[transition-state theory on HSE06-D3(BJ)//r2SCAN+rVV10] a-SiO2 slab with 4.1 surface OH per nm², reaction O-H* + Hf(NMe2)4 → O-Hf(NMe2)3* + HNMe2 (Hf(NMe2)4 = tetrakis(dimethylamido)hafnium) at a full inhibitor layer of bis(dimethylamino)dimethylsilane (bound by SiMe2(NMe2)2 + H* → SiC4H12N* + C2H7N; 2.1 per nm²), less one molecule per cell,, A = 1.45 nm², P = 10 Pa (remark: not checked against measurements; from a constrained structure, not a true saddle; one patch of a glass that a learned potential made; the reference layer relaxed to a lower form; the slab has a lower form; with estimated vibrations): log₁₀ of the net reaction rate per surface site (s⁻¹) at 150 °C, side reactions ignored = 1.6, log₁₀ of the net reaction rate per surface site (s⁻¹) at 250 °C, side reactions ignored = 0.3, log₁₀ of the net reaction rate per surface site (s⁻¹) at 350 °C, side reactions ignored = -0.6
[transition-state theory on r2SCAN+rVV10] amorphous Al2O3 with 7.2 OH per nm², reaction O-H* + Si3H8 → O-SiH2(SiH3)* + SiH4, 1.11 nm² cell, gas at 10 Pa (remark: this method missed its lab check on sticking probabilities; a higher saddle may lie on the way; includes a surface proton's move; one patch of a glass that a learned potential made; other bonds change too; the slab has a lower form; with estimated vibrations): log₁₀ of the net reaction rate per surface site (s⁻¹) at 150 °C, side reactions ignored = -4.9, log₁₀ of the net reaction rate per surface site (s⁻¹) at 250 °C, side reactions ignored = -4.3, log₁₀ of the net reaction rate per surface site (s⁻¹) at 350 °C, side reactions ignored = -3.8, log₁₀ of the net reaction rate per surface site (s⁻¹) at 450 °C, side reactions ignored = -3.5
[transition-state theory on HSE06-D3(BJ)//r2SCAN+rVV10] amorphous Si3N4, surface groups: 4.3 NH2/nm² + 4.3 NH/nm², reaction N-H* + Ru(tmm)(CO)3 → N-Ru(CO)3(tmm·H)* (Ru(tmm)(CO)3 = tricarbonyl(trimethylenemethane)ruthenium) at a full inhibitor layer of benzenethiol (bound by PhSH + NH2* → C6H5S* + NH3; 3.4 per nm²), A = 1.16 nm², P = 10 Pa (remark: not checked against measurements; from a constrained structure, not a true saddle; its edge-sharing tetrahedra may be unusually reactive; one patch of a glass that a learned potential made; the final products' energy is unknown; the slab has a lower form; with estimated vibrations): log₁₀ of the net reaction rate per surface site (s⁻¹) at 150 °C, side reactions ignored = -45.2, log₁₀ of the net reaction rate per surface site (s⁻¹) at 250 °C, side reactions ignored = -36.6, log₁₀ of the net reaction rate per surface site (s⁻¹) at 350 °C, side reactions ignored = -30.8
[transition-state theory on rev-vdW-DF2//r2SCAN+rVV10] clean (0001) facet of Ru, reaction HfI4 → HfI3* + I* at a full inhibitor layer of butanal (bound by butanal → C4H7O* + ½ H2; 3.8 per nm²), less one molecule per cell,, A = 1.57 nm², P = 10 Pa (remark: not checked against measurements; from a constrained structure, not a true saddle; the inhibitors move aside, over an unknown barrier; with estimated vibrations): log₁₀ of the net reaction rate per surface site (s⁻¹) at 150 °C, side reactions ignored = 4.0, log₁₀ of the net reaction rate per surface site (s⁻¹) at 250 °C, side reactions ignored = 3.9, log₁₀ of the net reaction rate per surface site (s⁻¹) at 350 °C, side reactions ignored = 3.9